## Mn4GeS8, (001) slab, with a thickness of about 14 Å, orientation given in the ordered crystal's own axes
r2SCAN results
net magnetic moment: 0.4 μB per atom

## TiNb2Ga2, (100) slab, about 14 Å thick, orientation given in the ordered crystal's axes, with indium in place of the outermost gallium
SCAN+rVV10 results
net magnetic moment: 0.2 μB per atom

## MnP-type FeAs (space group Pnma)
PBEsol+SOC results
remark: not the ground state
net magnetic moment: 0.2 μB per atom

## D03 Fe3Si
MS2 results
remark: doubtful: the cells may be in different spin or electronic states, so their differences needn't come from the stated change
net magnetic moment: 1.0 μB per atom
measured: saturation moment per atom = 1.15 μB (D0_3, polycrystal, 300 K, MPMS magnetometry)

## YbFe2Ge2 (space group I4/mmm)
PBEsol results
net magnetic moment: 0.4 μB per atom

## Ti2MoMn3 (space group P4/mmm), (110) surface, 8.3 Å film
WC results
net magnetic moment: 0.4 μB per atom

## SrPuO4 (11-20) surface (space group R-3m, rhombohedral), d_slab = 5.8 Å
PBEsol results
net magnetic moment: 0.3 μB per atom

## Ti5MnIr6 (0 0 1) surface (space group P2/m, monoclinic), d_slab = 19.8 Å
HISS results
remark: not the ground state
net magnetic moment: 0.3 μB per atom

## Mn2Rh6B (1 1 1) surface (space group Fm-3m, cubic), d_slab = 17.9 Å
PBEsol results
net magnetic moment: 0.8 μB per atom

## ZrMnPt2 (1 0 0) surface (space group I4/mmm, tetragonal), d_slab = 6.0 Å
PBEsol results
net magnetic moment: 0.9 μB per atom

## CoNi4 (space group I4/m)
r2SCAN+SOC results
net magnetic moment: 0.9 μB per atom

## RhPdNiAl (space group F-43m, cubic)
r2SCAN results
net magnetic moment: 0.3 μB per atom

## Co2PtNi2, (10-11) film, about 9 Å thick (on the ordered crystal's own axes), with Mn for the outermost Co
PBEsol results
net magnetic moment: 1.3 μB per atom

## Ni4Zn, (110) film, about 12 Å thick ({210} on the underlying cubic axes), with Cu for the outermost Ni
PBEsol results
net magnetic moment: 0.2 μB per atom

## CoCu4, (0001) slab, t_film ≈ 10 Å, surface ∥ parent {111}_cubic, outermost Cu → Ag
MS-B86bl results
net magnetic moment: 0.3 μB per atom

## Fe5PtPd3Ni (1 1 0) surface (space group P4mm, tetragonal), d_slab = 3.7 Å
HSE03 results
net magnetic moment: 1.9 μB per atom

## rutile VO2 (1 1 0) surface (space group P42/mnm, tetragonal), d_slab = 9.6 Å
r2SCAN+D3(BJ)-ATM results
net magnetic moment: 0.3 μB per atom

## MnFe3CoNi (1 1 0) surface (space group P4mm, tetragonal), d_slab = 3.5 Å
PBEsol results
remark: doubtful: the run may have ended in a false, metastable or unconverged electronic or spin state
net magnetic moment: 2.5 μB per atom

## Ti6Co5Cu (space group Immm, orthorhombic)
LDA results
net magnetic moment: 0.0 μB per atom

## Ta5Fe (1 1 0) surface (space group P4/mmm, tetragonal), d_slab = 9.0 Å
HSE06 results
net magnetic moment: 0.1 μB per atom

## CaNi2O5 (1 0 0) surface (space group Pmmn, orthorhombic), d_slab = 8.9 Å
r2SCAN results
net magnetic moment: 0.2 μB per atom

## CsVSSe2 (space group P-1, triclinic)
r2SCAN results
net magnetic moment: 0.2 μB per atom

## VNbO4 (0 0 1) surface (space group I41/a, tetragonal), d_slab = 12.6 Å
HISS results
net magnetic moment: 0.3 μB per atom

## Hf2VSnSe8 (space group P2/m, monoclinic)
HSE06+D3(BJ) results
remark: not the ground state
net magnetic moment: 0.1 μB per atom